{"compound": "rhombohedral DyMgCoNi3", "space_group": "R3m, No. 160", "system": "(10-11) face", "method": "BEEF-vdW, on RPBE's structures", "energy of adsorption Ead of nitrogen at the BEEF-vdW level [eV]": -0.61}
{"compound": "hexagonal NiPtSi", "space_group": "P-62m, No. 189", "system": "(11-21) face", "method": "the study of adsorption in BEEF-vdW (on RPBE's structures)", "BEEF-vdW ensemble uncertainty in the C adsorption energy [eV]": 0.47}
{"compound": "Lu2Pt2O7", "space_group": "Fd-3m", "method": "DFT (r2SCAN)", "enthalpy of formation [eV/atom]": -2.23}
{"compound": "Ba2ScGaO5", "space_group": "Imma", "method": "a learned potential, harmonic, on a structure that the potential relaxed and DFT didn't", "MLIP-predicted lowest ω_opt(Γ) (< 0 if imaginary) [cm-1]": 75, "highest Γ-point phonon frequency without LO-TO splitting (machine-learning potential) [cm-1]": 838, "minimum phonon frequency over cell-doubling q-points with a machine-learned interatomic potential (negative values denote imaginary frequencies) [cm-1]": 55, "most negative phonon frequency (MLIP, 0 if no imaginary modes) [cm-1]": 0, "phonon ω_max (MLIP) [cm-1]": 847, "first moment of the normalised phonon DOS from a machine-learned potential [cm-1]": 300}